* hydroxylated α-Al2O3(0001) surface with 15.3 bridging OH groups per nm², band of the antisymmetric C-H stretch of CH3 bonded to Al (10 modes per cell) at the reacting site after the step O-SiMe3* + Al2Me6 → O-Al2Me5* + SiMe4 (earlier: SiMe3(NMe2) binds at O-H and loses NMe2 as HNMe2), cell area 1.4 nm²: GGA-PBEsol (remark: not checked against measurements; the product may have lower forms; rough, from few k-points) infrared intensity (per cell, summed over both in-plane directions) 130 km/mol
* single S atom inserted into amorphous Ta2N, in one cell, at the highest saddle of the easiest endless path, with nearby atoms Ta 2.23, Ta 2.26, Ta 2.30, Ta 2.53, Ta 2.68 Å away, without zero-point energy: RPBE on rescaled r2SCAN geometries (remark: not checked against measurements; for H in metallic glasses such barriers are mostly above the measured ones; a learned potential made the glass) activation energy of permeation (per atom, from triplet S2 gas) 1.58 eV
* 4H-SiC, Mg_Si–O_C complex, 4H polytype, charge -1, spin 1/2, on the hexagonal site of C and the quasi-cubic site of Si, about Cs symmetry, nucleus: Mg with 1 O at 2.05 Å and 3 C at 2.07 to 2.10 Å, part of the defect, 3.42 Å from the atom with the most spin: DD-PBE0 on HSE06 geometries quadrupole coupling eQVzz/h of ²⁵Mg 13.5 MHz, net spin on the atom (in its Voronoi cell) 0.003 electrons
* wurtzite ZnO(10-10) hydroxylated to 3.0 terminal and 3.0 bridging OH plus 3.0 adsorbed H2O per nm², Ga atom (in C2H6Ga; bonded to 2 C, and to 2 O of the surface) of the adsorbed product of the step O-H* + GaMe3 → O-GaMe2* + CH4, adsorbate coverage of 0.75 per nm²: r2SCAN+rVV10 (remark: the product may have lower forms) shortest bond length Ga-C 1.95 Å, longest bond length Ga-C 1.96 Å, shortest bond length Ga-O (to the surface) 1.91 Å, longest bond length Ga-O (to the surface) 2.02 Å, height above the adsorbate-free surface's top heavy atom 1.3 Å
* gaseous tBuNHNH2, name: tert-butylhydrazine: binary-encounter-Bethe (BEB) theory on G0W0 levels//ωB97X-D3(BJ) (remark: not checked against measurements) total electron-impact ionization cross section at 10 eV 0.109 Å², total electron-impact ionization cross section at 12 eV 0.603 Å², total electron-impact ionization cross section at 15 eV 2.24 Å², total electron-impact ionization cross section at 20 eV 5.99 Å², total electron-impact ionization cross section at 30 eV 11.6 Å², total electron-impact ionization cross section at 50 eV 16.2 Å²
* amorphous In-Ga-Zn oxide (In:Ga:Zn = 3:2:1), In atom (bonded to 6 O; 3.44 Å from the defect) at an O vacancy with one H 6.8 Å away (charge +1; as H on metal; the missing O was bonded to 2 In, 1 Ga and 1 Zn; the metals nearest to the vacant site are Zn at 1.9 Å, In at 1.9 Å, Ga at 2.3 Å, In at 2.5 Å and In at 3.4 Å): r2SCAN meta-GGA (remark: not checked against measurements; a learned potential made the glass; includes a lasting rearrangement of the glass; without the cell's charged background, about 0.2 eV higher per unit of positive charge; with the core hole its sign may differ) initial-state In 1s binding-energy shift (relative to its element's mean in the defect-free film) 0.01 eV, initial-state In 1s binding-energy shift (relative to the same atom without the defect) -0.05 eV
* OH⁻-induced splitting of Ga(OH)2(H2O)-AsH2 (GaAs model cluster) at its Ga–As bond under aqueous conditions, 1 M etchant, +2 explicit H2O, hydrolytic cleavage: ωB97M-V/SMD//B3LYP-D4 (remark: this method missed its lab check; the metal has fewer neighbors than in many solids, so may react far more easily than its film; the metal may hold too few waters; ωB97M-V's barriers on metals are below measured ones) continuum solvation part of the Gibbs energy barrier at 25 °C -1.0 kJ/mol, entropic (-TΔS) part of the Gibbs energy barrier at 25 °C 3.6 kJ/mol
* diamond-cubic Ge in Fd-3m, B_Ge–O_i complex, at the measured lattice, charge -1, C1 but nearly Cs symmetry, local vibrational mode: the highest of 5, shared by the defect's O and B: GGA-PBEsol harmonic wavenumber (64-site cell, one k-point) 1140 cm-1
* InGaZnO4, PKA on the O sublattice, layered, ordered Ga/Zn sites, lattice constants b < a < c, 3 In + 1 Zn neighbours, 182 atoms, T = 0 K, PKA direction ≈3° from [100], 60° from the nearest bond direction, impact parameter 0.9 Å on the In atom 3.9 Å along the path: r2SCAN molecular dynamics (remark: this method missed its lab check in oxides; may depend on the k-points and the cell's size) threshold displacement energy (for any lasting damage) 13.7 eV, threshold displacement energy (for a Frenkel pair, not necessarily of the struck atom) 13.7 eV
* C in Fd-3m, Pt migration by the interstitial mechanism, path: the lowest for long-range travel, charge 0: HSE06 hybrid DFT (remark: a rival form or path lies close; the same calculation in r2SCAN missed its lab check) migration volume (positive if pressure raises the barrier) 1.1 Å³, slope of the migration barrier with tensile biaxial strain in the (001) plane (minimum over orientations) -238 meV/%, slope of the migration barrier with tensile biaxial strain in the (001) plane (maximum over orientations) 137 meV/%, slope of the migration barrier with tensile strain under uniaxial stress along [110] (minimum over orientations) -276 meV/%, slope of the migration barrier with tensile strain under uniaxial stress along [110] (maximum over orientations) 193 meV/%
* the reaction Mo(HN(CH3)2)(N(CH3)2)2(NH2)* → Mo(N(CH3)2)2(NH2)* + HN(CH3)2* on Mo/N-terminated β-Mo2N(001): rev-vdW-DF2 (remark: this method puts whole depositions too far uphill) reaction energy (each species adsorbed separately) -0.43 eV
* fcc Cu Σ5(310)[001] symmetric tilt grain boundary with substitutional Ti, GB coverage of one Ti atom per 0.20 nm², uniaxial strain along the GB normal at 0 K with no lateral strain, 40-site bicrystal supercell, shortest dimension 3.6 Å, 12 Å between GBs, zero strain at the solute-free bicrystal length, positive in tension: GGA-PBEsol normal stress (at 18% strain) 21.2 GPa, normal stress (at 21% strain) 22.3 GPa, normal stress (at 22.5% strain) 22.7 GPa, normal stress (at 23.25% strain) 21.6 GPa
* Zn4SeS3 in P-43m, N on S's site, an ordered alloy: DD-RSH-CAM (remark: this method missed its lab check) lowest stable charge -1 e
* F/NH-terminated a-Si3N4 (4.3 F/nm², 4.3 NH/nm²), etch step (*N)2SiF2 + H(g) → (*N)SiHF2 + *N• (H• breaking the Si-N back bond, from the Si side; once the site has reacted with 1 HF), initial bond lengths of one Si at the site: Si–F 1.58, 1.58 Å and Si–N 1.72, 1.74 Å, 1.74 Å bond cleaved, 1.16 nm² cell: r2SCAN+rVV10 (remark: its edge-sharing tetrahedra may be unusually reactive; one patch of a glass that a learned potential made; one site of one small amorphous model; the surface is metastable, as it has a lower form) zero-point correction to the reaction energy (from the separated reactants to the product) 0.20 eV
* polar o-ZrO2 with 6.25% of the cations replaced by Sn, 0% biaxial strain relative to the polar phase's (001) plane, lowest-energy orientation for this phase, one Zr30Sn2O64 SQS cell: DFT-LDA (remark: not checked against measurements) shortest edge of the pseudocubic cell 5.014 Å, middle edge of the pseudocubic cell 5.032 Å, longest edge of the pseudocubic cell 5.217 Å
* 4H-SiC (P63mc) with a substitutional O concentration of 3.0×10²¹/cm³ (6.25% of Si lattice sites), charge-neutral periodic doping, quasicubic site bonded to 4 carbon atoms, cell fixed to the undoped r2SCAN lattice, dopant site symmetry m, no spin-orbit interaction: HSE06 on r2SCAN geometries (remark: not checked against measurements; the structure may be peculiar to so small a cell; another form is close in energy, and other methods may prefer it) calculated gap between the doped cell's filled and empty bands (at the sampled k-points) 2.781 eV
* otherwise H-covered Si(001)-2×1, with its top layer of Ge, reaction GeH2C4H9* → GeH3* + CH2C(CH3)2(g) (β-hydride elimination; the group's β H atom goes to the Ge atom that bore the alkyl) at the two atoms of one dimer (Ge-GeH2C4H9 and Ge-H), 2.36 nm² supercell: HSE06-D3(BJ)//r2SCAN+rVV10 (remark: not checked against measurements) activation barrier 3.41 eV, reverse barrier (from the adsorbed products) 2.34 eV
* amorphous WO3, one He atom, at one cell's lowest site, centred 3.01 Å from the nearest atom of the undisturbed glass, closest contact He to O 3.02 Å, at rest: r2SCAN+rVV10 (remark: a learned potential made the glass; its cells are open ones, with large voids) Bader charge of He 0.00 e, largest displacement of an atom of the glass 0.01 Å, strain energy of the glass 0.00 eV
* α-SiO2 (cristobalite) (101) with 4.9 surface Si-CH3 moieties per nm², etch step (*O)3Si(CH3) + HF(g) + HF(g) → (*O)2SiF(CH3) + *OH + HF(g) (HF breaking the Si-O back bond, with a second HF as the proton's relay), 1.63 nm² surface cell: HSE06-D3(BJ)//r2SCAN+rVV10 with a CCSD(T) cluster correction (remark: not checked against measurements) co-adsorption energy of both molecules before reaction (negative if bound) -0.77 eV, reaction energy (from the separated reactants to the separated products) 0.65 eV, reaction energy (from the separated reactants to the adsorbed products, before desorption) 0.50 eV
* orthorhombic Si2CN4 in Aea2, point defect Mn_Si: DD-RSH-CAM (remark: this method missed its lab check) lowest stable charge -2 e
* substitutional P on the Si site near the Si3N4 surface covered with SiO2, mixed N/O coordination (1 N, 3 O), 0.9 Å inside a-SiO2 from interface 2: HSE06 hybrid DFT (remark: one site in one model; a metastable level; this method missed its lab check) vertical level above valence band of amorphous Si3N4 (charge 0 to +1) -0.14 eV, relaxation energy after the vertical transition (charge 0 to +1) 2.77 eV, mass-weighted displacement ΔQ between the charge states (+1/0) 5.3 amu^½ Å
* amorphous InGaO_x (In/Ga = 1/5), O atom (bonded to 1 In and 2 Ga at 1.79 to 2.12 Å), non-defective cell, melt-quench realization 4: HSE06 on r2SCAN geometries (remark: such values missed their lab check; a learned potential made the glass) quadrupole coupling C_Q of ¹⁷O 5.47 MHz
* trigonal Nb2N in P-31m, point defect Ge_Nb: optB86b-vdW on r2SCAN geometries (remark: not checked against measurements) solution energy (against bulk Ge and bulk Nb) 2.90 eV
* CH3O adsorbed on Mo(110) precovered with 3.6 PF3 per nm², 1.12 nm² cell: optB88-vdW//rev-vdW-DF2 (remark: the same calculation in rev-vdW-DF2 missed its lab check on clean surfaces) formation energy (against CH4(g), H2O(g) and H2(g)) -0.84 eV, change in adsorption energy from the clean surface (positive if weaker) -0.21 eV
* monoclinic HfO2 in P21/c, C on O's site next to Zr on Hf's site, charge -1, spin 1/2, on the O site with 4 Hf at a mean 2.20 Å, about C1 symmetry, nucleus: Zr with 6 O at 2.06 to 2.30 Å and 1 C at 2.18 Å, part of the defect, 2.18 Å from the atom with the most spin: r2SCAN on HSE06 geometries (remark: this charge is never the stable one; the isotropic part is numerically unsure by about 3 MHz; the isotropic part lacks core polarization; in a test radical the isotropic part was over 25% off the all-electron value) isotropic ⁹¹Zr hyperfine coupling a -39.1 MHz
* wurtzite AlN, Mg_Al–Y_Al complex, charge 0, spin 1/2, about Cs symmetry, nucleus: Mg with 4 N at 1.98 to 2.12 Å, part of the defect, 2.12 Å from the atom with the most spin: DD-PBE0 on HSE06 geometries quadrupole coupling eQVzz/h of ²⁵Mg 15.4 MHz, net spin on the atom (in its Voronoi cell) 0.001 electrons
* bare TiN(100), surface Ti atom (bonded to 5 N, and to Br of the adsorbate; level with the adsorbate-free surface's top heavy atom; one of 4 alike) beside intact adsorbed TiBr4, coverage 0.86 per nm²: RPBE ΔSCF on r2SCAN+rVV10 geometries (remark: its lab check passed, but had no case like this; its calibration, in a metal, may not carry over) core-level Ti 2p3/2 binding energy (from the Fermi level, calibrated to one measured line) 454.86 eV
* 2H-MoS2 in P63/mmc, Ta_Mo–H_i complex, 2H polytype, at the measured lattice, charge 0, C2v symmetry, local vibrational mode: the 2nd highest of 4: r2SCAN meta-GGA isotope shift of the harmonic wavenumber (D in place of the defect's H) -444.7 cm-1, harmonic H/D wavenumber ratio (D in place of the defect's H) 1.409
* a-InGaZnO (In:Ga:Zn = 10:1:1), O atom (bonded to 3 In; 2.70 Å from the defect) at an O vacancy (charge +2; the missing O was bonded to 4 In; nearest metals In at 2.3 Å, In at 2.5 Å, In at 2.5 Å, In at 3.1 Å and In at 3.6 Å): r2SCAN meta-GGA (remark: such values missed their lab check; a learned potential made the glass) quadrupole coupling C_Q of ¹⁷O 4.99 MHz, field-gradient asymmetry η 0.13
* hexagonal ZrB2 in P6/mmm, vacancy-mediated migration of silver, Zr sublattice, paired with V_Zr, rich limits at the elemental references or the onset of spontaneous vacancy formation, other compounds not considered: r2SCAN meta-GGA (remark: this method missed its lab check; may not be converged with the cell's size; diffusion in real samples may be far faster) activation energy of diffusion with equilibrium vacancies (Zr-rich) 9.85 eV, activation energy of diffusion with equilibrium vacancies (B-rich) 6.65 eV
* wurtzite GaN in P63mc, Ca_Ga–Mn_Ga complex, charge +1, spin 1, about Cs symmetry, nucleus: Ga with 4 N at 1.92 to 2.03 Å, 3.2 Å from the atom with the most spin, mean of 2 alike: r2SCAN on HSE06 geometries (remark: the isotropic part lacks core polarization; in a test radical the isotropic part was over 25% off the all-electron value) isotropic ⁶⁹Ga hyperfine coupling a 29.3 MHz, axial ⁶⁹Ga hyperfine coupling b (A∥ = a + 2b) 2.24 MHz
* hexagonal TaB2 in P6/mmm, point defect Si_Ta: PBEsol on r2SCAN geometries (remark: not checked against measurements) solution energy (against bulk Si and bulk Ta) 4.20 eV